Calculated properties

Ba2Pd3AgIn4 (#115) was studied in DFT-r2SCAN, where its bandwidth of hyperbolic dispersion equals 0.00 eV and its absorptive part ε_2 of the interband dielectric function averaged from 800 to 2500 nm equals 35.
BaCu2In5 (#71) was studied in DFT-r2SCAN, where its bandwidth of hyperbolic dispersion equals 0.00 eV and its absorptive part ε_2 of the interband dielectric function averaged from 800 to 2500 nm equals 48.
CaAg2Zn10 (Fmmm) was studied in DFT-r2SCAN, where its bandwidth of hyperbolic dispersion equals 0.00 eV and its absorptive part ε_2 of the interband dielectric function averaged from 800 to 2500 nm equals 59.
Within DFT-r2SCAN, Sc5Ni2Si (#140) is found to have a bandwidth of hyperbolic dispersion of 0.00 eV and an absorptive part ε_2 of the interband dielectric function averaged from 800 to 2500 nm of 39.
Within r2SCAN+rVV10, Y5TeSe4 (#12) is found to have a bandwidth of hyperbolic dispersion of 0.00 eV and an absorptive part ε_2 of the interband dielectric function averaged from 800 to 2500 nm of 18.
Within DFT-r2SCAN, SrPt6B2 (#191) is found to have a bandwidth of hyperbolic dispersion of 0.00 eV and an absorptive part ε_2 of the interband dielectric function averaged from 800 to 2500 nm of 31.
Within DFT-r2SCAN, Ca2Rh3IrSn4 (#115) is found to have a bandwidth of hyperbolic dispersion of 0.00 eV and an absorptive part ε_2 of the interband dielectric function averaged from 800 to 2500 nm of 41.
Within DFT-r2SCAN, Mg2PdZn5 (I4/mmm) is found to have a bandwidth of hyperbolic dispersion of 0.00 eV and an absorptive part ε_2 of the interband dielectric function averaged from 800 to 2500 nm of 49.
MgIrAl2 (Cmcm) was studied in DFT-r2SCAN, where its bandwidth of hyperbolic dispersion equals 0.00 eV and its absorptive part ε_2 of the interband dielectric function averaged from 800 to 2500 nm equals 31.
Within DFT-r2SCAN, SrLaPd4Si4 (P4/mmm) is found to have a bandwidth of hyperbolic dispersion of 0.00 eV and an absorptive part ε_2 of the interband dielectric function averaged from 800 to 2500 nm of 28.
LaNi3 (R-3m) was studied in DFT-r2SCAN, where its bandwidth of hyperbolic dispersion equals 0.00 eV and its absorptive part ε_2 of the interband dielectric function averaged from 800 to 2500 nm equals 48.
Zr6InSb2 (P-62m) was studied in DFT-r2SCAN, where its bandwidth of hyperbolic dispersion equals 0.00 eV and its absorptive part ε_2 of the interband dielectric function averaged from 800 to 2500 nm equals 33.
Ca3Ga4Al4 (#71) was studied in DFT-r2SCAN, where its bandwidth of hyperbolic dispersion equals 0.00 eV and its absorptive part ε_2 of the interband dielectric function averaged from 800 to 2500 nm equals 36.
Sr6IrCu (#12) was studied in r2SCAN+rVV10, where its bandwidth of hyperbolic dispersion equals 0.00 eV and its absorptive part ε_2 of the interband dielectric function averaged from 800 to 2500 nm equals 26.
Within DFT-r2SCAN, Pa2Os2In (#127) is found to have a bandwidth of hyperbolic dispersion of 0.00 eV and an absorptive part ε_2 of the interband dielectric function averaged from 800 to 2500 nm of 61.
Sc5MgCu4 (#123) was studied in DFT-r2SCAN, where its bandwidth of hyperbolic dispersion equals 0.00 eV and its absorptive part ε_2 of the interband dielectric function averaged from 800 to 2500 nm equals 25.